initially bare NbN(100), after adsorbing 7.7 H per nm², reaction H(g) → H(surface), 0.78 nm² cell by rev-vdW-DF2//r2SCAN+rVV10 (remark: not checked against measurements; a rebuilt layer, which a real surface needn't reach) -> mean reaction energy between zero coverage and this coverage -2.47 eV